Simulation summary

Compound & Space group & System & Theory & Remark & Result \\
\hline
HfSTe & Aem2 & +6.75% shear strain between [001] and [010] & v2-sregTM & - & density of states within about 0.2 eV of the Fermi level 0.209 states/eV per atom \\
orthorhombic Zn₃GeS₂Se₂ & #65 & - & HSE06 & - & density of states within about 0.2 eV of the Fermi level 0.073 states/eV per atom \\
tetragonal VAu₅As & #123 & - & HSE12 & not the ground state; doubtful: the cell isn't fully relaxed & density of states within about 0.2 eV of the Fermi level 0.401 states/eV per atom; spin polarisation near the Fermi level 30.41 %; largest spin moment on one atom 2.971 μB \\
cubic Hf₄BP₃ & #221 & - & LDA & - & density of states within about 0.2 eV of the Fermi level 0.345 states/eV per atom \\
orthorhombic TiMo₇ & #65 & -2% biaxial strain in the (100) plane & PBEsol & - & density of states within about 0.2 eV of the Fermi level 0.685 states/eV per atom; energy relative to the unstrained cell 19.78 meV/atom; mean in-plane stress, positive in tension -9.953 GPa \\
rhombohedral GaBSb₂ & #160 & - & PBEsol & - & density of states within about 0.2 eV of the Fermi level 0.077 states/eV per atom \\
tetragonal SrCuIn₃ & #107 & - & r2SCAN+D3(BJ)+SOC & - & density of states within about 0.2 eV of the Fermi level 0.352 states/eV per atom \\
Fe5Co4Ni & P4/m & +4.5% shear strain between [100] and [001] & PBEsol & - & density of states within about 0.2 eV of the Fermi level 0.982 states/eV per atom; spin polarisation near the Fermi level -69.98 %; largest spin moment on one atom 2.687 μB; energy relative to the unstrained cell 9.953 meV/atom; shear stress 6.392 GPa \\
orthorhombic Sn₂Cd₃Se₂Te₃ & #44 & on the lattice of Sn2Ge3Se2Te3 & r2SCAN & - & density of states within about 0.2 eV of the Fermi level 0.160 states/eV per atom \\
MgCuZn2O4 & I-42m & at 4 GPa & BEEF-vdW & - & density of states within about 0.2 eV of the Fermi level 0.657 states/eV per atom; spin polarisation near the Fermi level -98.21 %; largest spin moment on one atom 0.556 μB \\
orthorhombic Y₂ScIrAl₃Sn₂ & #38 & - & vdW-DF & - & density of states within about 0.2 eV of the Fermi level 0.277 states/eV per atom \\
inverse Heusler Ti2FeGa & F-43m & - & SCAN & - & density of states within about 0.2 eV of the Fermi level 1.639 states/eV per atom; mean Fermi velocity 1.572 10⁵ m/s \\